DFT results

With r²SCAN, we obtain for M-TaNdO₄ a shear modulus μ of 69 GPa and a Young's modulus of elasticity of 180 GPa. Calculations on Mn₇F₁₆ [P1̄] with r2SCAN+U yield a shear modulus μ of 24 GPa and a Young's modulus of elasticity of 64 GPa. Calculations on In₃AuMg₆ [P2₁/m] with r²SCAN yield a shear modulus μ of 15 GPa and a Young's modulus of elasticity of 42 GPa. Calculations on Pt₂Sr₃ [R3̄] with r2SCAN+rVV10 yield a shear modulus μ of 19 GPa and a Young's modulus of elasticity of 49 GPa. Calculations on V₂PdO₆ [P1̄] with r2SCAN+U yield a shear modulus μ of 46 GPa and a Young's modulus of elasticity of 116 GPa. Calculations on Li6Mn2O7 [C2/c] with r2SCAN+U yield a shear modulus μ of 93 GPa and a Young's modulus of elasticity of 224 GPa. Calculations on OsK₄O₄ [C2/m] with r²SCAN yield a shear modulus μ of 17 GPa and a Young's modulus of elasticity of 43 GPa. With r2SCAN+rVV10, we obtain for Y₄AsSe₃ [I4/mmm] a shear modulus μ of 47 GPa and a Young's modulus of elasticity of 118 GPa.